First-principles data

a free-standing (01-12) film of 8 cation layers cut from α (corundum, R-3c) Al2O3, indexed on a 4.8 × 4.8 × 13.0 Å cell, with 1 × (O replaced by 2 Cl) on each face per 24 Å² cell
functional: r²SCAN+rVV10
remark: not checked against measurements; the k-mesh can miss a band edge
electron affinity (EA) based on the bulk conduction band edge, averaged over the top and bottom surfaces: 1.92 eV

Pca2_1 Hf₀.₅Zr₀.₅O₂ (010) slab in vacuum (6 cation layers), polar axis c, Hf and Zr in alternate planes, with 3 H2O taken up on each face per 27 Å² cell
functional: HSE06 on r²SCAN+rVV10 geometries
remark: not checked against measurements; some molecules are loosely bound and turn easily; sensitive to the arrangement of H; the k-mesh can miss a band edge
electron affinity from the bulk band edge for the surface with the higher vacuum level: 1.50 eV
bulk-referenced electron affinity (lower-vacuum-level side): 1.44 eV